DFT results

Q: What does DFT-r2SCAN give for Rh2 Sb1 Y5 [I4/mcm]?
A: The Re(ε) at 633 nm is 1.3 and the imaginary part of the dielectric function at 633 nm is 16.

Q: What does DFT-r2SCAN give for Ga2 Pd7 Sr3 [R-3m]?
A: The Re(ε) at 633 nm is -2.4 and the imaginary part of the dielectric function at 633 nm is 19.

Task: estimate the DFT-r2SCAN result for Al5 La1 Pt1 [P4/mmm].
Answer: Re(ε) at 633 nm 1.9 and imaginary part of the dielectric function at 633 nm 18

Task: estimate the DFT-r2SCAN result for Pt5 Sb1 Y1 [P4/mmm].
Answer: Re(ε) at 633 nm 4.3 and imaginary part of the dielectric function at 633 nm 38

Q: What does DFT-r2SCAN give for Co2 Hf1 Ta3 [Fmm2]?
A: The Re(ε) at 633 nm is -3.1 and the imaginary part of the dielectric function at 633 nm is 28.

Q: What does DFT-r2SCAN give for Ba1 Ge1 Si1 Zn2 [I4mm]?
A: The Re(ε) at 633 nm is 7.9 and the imaginary part of the dielectric function at 633 nm is 23.

Task: estimate the DFT-r2SCAN result for Pd9 Ti2 Zr1 [P4/mmm].
Answer: Re(ε) at 633 nm 12 and imaginary part of the dielectric function at 633 nm 50

Q: What does DFT-r2SCAN give for Ag1 In2 Zn2 [P4/mbm]?
A: The Re(ε) at 633 nm is -33 and the imaginary part of the dielectric function at 633 nm is 19.

Task: estimate the DFT-r2SCAN result for La1 Rh1 S1 [P-6m2].
Answer: Re(ε) at 633 nm 8.6 and imaginary part of the dielectric function at 633 nm 14

Q: What does DFT-r2SCAN give for Cu1 Pt14 Ti1 [P4/mmm]?
A: The Re(ε) at 633 nm is -22 and the imaginary part of the dielectric function at 633 nm is 30.

Task: estimate the DFT-r2SCAN result for Pd6CuSe2 [Fmmm].
Answer: Re(ε) at 633 nm -5.5 and imaginary part of the dielectric function at 633 nm 20

Q: What does DFT-r2SCAN give for C1 In1 Mg1 Sc2 [P4/mmm]?
A: The Re(ε) at 633 nm is 1.5 and the imaginary part of the dielectric function at 633 nm is 13.

Q: What does DFT-r2SCAN give for Au6 Zn5 Zr1 [Cmmm]?
A: The Re(ε) at 633 nm is -11 and the imaginary part of the dielectric function at 633 nm is 24.

Q: What does DFT-r2SCAN give for In3 Pt5 [Cmmm]?
A: The Re(ε) at 633 nm is 0.76 and the imaginary part of the dielectric function at 633 nm is 26.

Q: What does DFT-r2SCAN give for C4 Ta4 Y1 [I4/m]?
A: The Re(ε) at 633 nm is 0.19 and the imaginary part of the dielectric function at 633 nm is 19.

Q: What does DFT-r2SCAN give for In4 La3 Pt4 [Immm]?
A: The Re(ε) at 633 nm is 1.2 and the imaginary part of the dielectric function at 633 nm is 14.

Q: What does DFT-r2SCAN give for Ag1 In5 Zr4 [P4/mmm]?
A: The Re(ε) at 633 nm is 4.0 and the imaginary part of the dielectric function at 633 nm is 20.

Q: What does DFT-r2SCAN give for VNi9Si2 [P4/mmm]?
A: The Re(ε) at 633 nm is -10 and the imaginary part of the dielectric function at 633 nm is 35.

Q: What does DFT-r2SCAN give for Sc4Pd5Pt4 [I4/m]?
A: The Re(ε) at 633 nm is 3.1 and the imaginary part of the dielectric function at 633 nm is 23.

Task: estimate the DFT-r2SCAN result for CaCu2Sb2 [P4/nmm].
Answer: Re(ε) at 633 nm 14 and imaginary part of the dielectric function at 633 nm 8.6

Q: What does DFT-r2SCAN give for Co1 Hf1 In1 Rh1 [F-43m]?
A: The Re(ε) at 633 nm is 8.0 and the imaginary part of the dielectric function at 633 nm is 16.

Q: What does DFT-r2SCAN give for Mg2PdGa6 [C2/m]?
A: The Re(ε) at 633 nm is -19 and the imaginary part of the dielectric function at 633 nm is 30.

Task: estimate the DFT-r2SCAN result for HfNiRh2 [P4/mmm].
Answer: Re(ε) at 633 nm 11 and imaginary part of the dielectric function at 633 nm 15

Task: estimate the DFT-r2SCAN result for Bi1 In4 Mg5 [P4/mmm].
Answer: Re(ε) at 633 nm -21 and imaginary part of the dielectric function at 633 nm 16

Q: What does DFT-r2SCAN give for N1 Re3 [P-6m2]?
A: The Re(ε) at 633 nm is 12 and the imaginary part of the dielectric function at 633 nm is 17.

Task: estimate the DFT-r2SCAN result for Fe2 In1 Sc2 [C2/m].
Answer: Re(ε) at 633 nm 1.3 and imaginary part of the dielectric function at 633 nm 20

Task: estimate the DFT-r2SCAN result for As1 P2 Zr4 [Cmcm].
Answer: Re(ε) at 633 nm -0.87 and imaginary part of the dielectric function at 633 nm 17

Task: estimate the DFT-r2SCAN result for Al2 Au3 Sr1 [Cmcm].
Answer: Re(ε) at 633 nm -2.7 and imaginary part of the dielectric function at 633 nm 15

Q: What does DFT-r2SCAN give for YNiAl4Ge2 [R-3m]?
A: The Re(ε) at 633 nm is 15 and the imaginary part of the dielectric function at 633 nm is 20.

Task: estimate the DFT-r2SCAN result for Au6 Ge2 Sr1 [C2/m].
Answer: Re(ε) at 633 nm -8.1 and imaginary part of the dielectric function at 633 nm 19

Q: What does DFT-r2SCAN give for Mg2 Rh3 Zr2 [R-3m]?
A: The Re(ε) at 633 nm is 0.61 and the imaginary part of the dielectric function at 633 nm is 19.

Task: estimate the DFT-r2SCAN result for Sr2Zn6Si3 [P-62m].
Answer: Re(ε) at 633 nm 19 and imaginary part of the dielectric function at 633 nm 18